First-principles data

Q: What does DFT-PBEsol give for MnFeHfSn$_{2}$ (space group I$\bar{4}$m2, No. 119)?
A: The elastic tensor component C$_{13}$ is 90.51 GPa, the elastic tensor component C$_{33}$ is 162.9 GPa and the elastic tensor component C$_{44}$ is 43.87 GPa.